Computed values

Crystal & Space group & Theory & Remark & Magnetic moment [μ_B/atom] \\
\hline
Al2S5Te & P1, #1 & r²SCAN+rVV10 & - & 0.00 \\
Ag8Rh & I4/mmm, #139 & r2SCAN & - & 0.00 \\
Ir3Tc & P6_3/mmc, #194 & r2SCAN & - & 0.00 \\
La2Ni3Ir & R-3m & r2SCAN & - & 0.00 \\
IrMg3O6 & R-3, #148 & r²SCANh & - & 0.00 \\
TiNb5C4 & C2/m & r2SCAN & - & 0.00 \\
Sr2Pt2Cu & Immm & r2SCAN & - & 0.00 \\
huntite-type B4ErFe3O12 & R32, #155 & r²SCAN+U & 4f moments left out & 0.00 \\
O48PdRh8Sr7Te8 & C2, #5 & r2SCAN & the magnetic order is undecided & 0.03 \\
Br3HgRb & C2/c, #15 & r²SCAN+rVV10 & - & 0.00 \\
B1 NZr & - & r²SCAN+rVV10 & - & 0.00 \\
Ga2KPS6 & P1, #1 & HSE06 & - & 0.00 \\
Mn2Pd4InSn & R-3m & r2SCAN & - & 1.11 \\
BaS3 & P-42_1m, #113 & r²SCAN+rVV10 & - & 0.00 \\
GaV7 & F4_132, #210 & r2SCAN & the magnetic order is undecided & 0.17 \\
CaP2Rh2 & I4/mmm, #139 & r2SCAN & - & 0.00 \\
AlLi6Sr2 & C2/m, #12 & r²SCAN+rVV10 & - & 0.00 \\
Ba4O10Sn3 & Cmce, #64 & r2SCAN & - & 0.00 \\
pseudobrookite-type CoO5Ti2 & - & r²SCAN+rVV10 & - & 0.00 \\
BiS6Sc3 & Pnma, #62 & r2SCAN & - & 0.00 \\
NaGaO2 & Pna21 & HSE06 & - & 0.00 \\
Ni5Cu6 & C2/m & r2SCAN & the magnetic order is undecided & 0.17 \\
Al2GeTe & I-42d & HSEsol & - & 0.00 \\
pyrite-type As2Pt & - & r²SCANh & - & 0.00 \\